At the HSE06 level, Os on Al's site in alpha-Al2O3 (R-3c) (charge +2, spin 3/2, about C3 symmetry) shows a N↑ − N↓ summed over all Al atoms of 0.06 electrons, a N↑ − N↓ summed over all O atoms of 0.88 electrons and a N↑ − N↓ summed over all Os atoms of 2.07 electrons.
According to r²SCAN on HSE06 geometries, a C–Ge defect pair (C_N–Ge_Al) in 2H-AlN (q = +1, S = 1/2, approximate Cs symmetry) has a N↑ − N↓ summed over all Al atoms of 0.10 electrons, a N↑ − N↓ summed over all C atoms of 0.59 electrons, a N↑ − N↓ summed over all Ge atoms of 0.00 electrons and a N↑ − N↓ summed over all N atoms of 0.31 electrons.